Computed values

Calculations on trigonal Ag3AlGa2S6 (No. 159) (+1.6% uniaxial strain parallel to [11-20]) with B1WC yield a theoretical smallest valence-to-conduction band gap at the same k-point of 2.253 eV.

Calculations on CsKO2 (C2/c) with r²SCAN yield a me* of 0.97 m_e.

With OFR2, we obtain for orthorhombic ZnSnAsP (No. 24) (+1.2% uniaxial strain parallel to [100]) a hole effective mass (harmonic mean over directions) of 0.097 m_e.

Calculations on trigonal RhC6N6H3 (No. 162) with revTPSS yield a hole effective mass (harmonic mean over directions) of 2.902 m_e.

Calculations on orthorhombic RuIr (No. 51) with r²SCAN yield a DOS within ~0.2 eV of EF of 0.895 states/eV per atom and an average vF of 5.069 10⁵ m/s.

With r²SCAN, we obtain for tetragonal RbMgAgTe2 (No. 119) a K0 of 23 GPa.

Calculations on pyrite-type zinc dioxide (+2% uniaxial strain parallel to [110]) with PBEsol yield a median photon energy of the optical transitions of 9.092 eV, a strain energy of 1.996 meV atom⁻¹ and an applied uniaxial stress (σ > 0 for tension) of 3.465 GPa.

With HSE06, we obtain for monoclinic Na2YBiTe4 (No. 10) a theoretical smallest valence-to-conduction band gap at the same k-point of 2.109 eV and a hole effective mass (harmonic mean over directions) of 0.366 m_e.

With PBEsol, we obtain for orthorhombic RbAg3I6 (No. 65) (at p = 3 GPa) a DOS within ~0.2 eV of EF of 0.485 states/eV per atom.

Calculations on orthorhombic Eu2MgZnAl6 (No. 21) (biaxially strained by -1.5% in the (100) plane) with HISS yield a net magnetization of 1.4 μB/atom.

With PET-OMat-S (machine-learned potential), we obtain for tetragonal Ti2Fe2Rh2InAl (No. 115) a lowest zone-centre optic mode frequency (negative when imaginary) of 132.5 1/cm.

Calculations on cubic IrSbTe (No. 198) (biaxially strained by +1% in the (111) plane) with TM yield a hole effective mass (harmonic mean over directions) of 0.275 m_e.